First-principles data

transition structure for PtH(CH3)2Br(CO)2 formation from Pt(CH3)2(CO)2 and HBr by gas-phase oxidative addition, reaction path with 2S+1 = 1
functional: ωB97X-D3(BJ)
breaking bromine–hydrogen bond distance: 1.73 angstrom
Br-H Mayer bond order (breaking bond): 0.51
bond-forming Pt···Br distance: 2.74 angstrom
Mayer bond order (MBO) of the Pt–Br bond being formed: 0.32
bond-forming Pt···H distance: 1.68 angstrom
Mayer bond order (MBO) of the Pt–H bond being formed: 0.42